{"formula": "NbS₄W", "sg": "Pmma, No. 51", "xc": "r²SCAN+D3(BJ)", "unit-cell edge length a [Å]": 12.19, "lattice parameter b [Å]": 3.254, "lattice parameter c [Å]": 5.650, "volumetric mass density [g/cm3]": 6.000, "average nearest-neighbor distance [Å]": 2.417, "mean interlayer spacing ⟨d⟩ [Å]": 6.096}
{"formula": "R-phase BiFeO₃", "xc": "HSE06", "calculated largest energy gap near the Fermi level [eV]": 3.361, "calculated energy gap between occupied and unoccupied states [eV]": 3.361, "largest on-site spin moment [Bohr magnetons]": 4.119, "expt.": "ordered moment = 3.8 μB (for Fe, approximate)"}
{"formula": "Fe3Co2Ni", "sg": "Cmmm", "case": "(010) surface, 5.8 Å film", "xc": "RPBE", "remark": "doubtful: it includes the strain energy of another functional's geometry", "E_surf [J/m2]": 2.4}
{"formula": "ZrHf3O8", "sg": "Cmmm", "case": "(010) surface, 6.9 Å film", "xc": "PBE", "average nearest-neighbor distance [Å]": 2.003, "film thickness t from the outermost nuclear positions [Å]": 6.408, "smallest interatomic separation [Å]": 1.919}
{"formula": "rock-salt HRb", "sg": "Fm3̄m, No. 225", "case": "(001) slab, 11.9 Å thin film", "xc": "PBEsol", "remark": "doubtful", "smallest interatomic separation [Å]": 2.915}
{"formula": "CGeSi₂", "sg": "R3m, No. 160", "xc": "PBE", "formation enthalpy [eV atom⁻¹]": 0.4}
{"formula": "MgIn2", "sg": "C2/m", "xc": "PET-OMat-S (machine-learned potential)", "remark": "doubtful: it relaxed to a cell whose proportions differ from the given one's by over 8%", "formation enthalpy [eV atom⁻¹]": -0.1}
{"formula": "ScIn2Al2N5", "sg": "R3m", "xc": "PBEsol", "unit-cell edge length a [Å]": 3.329, "lattice parameter c [Å]": 41.20}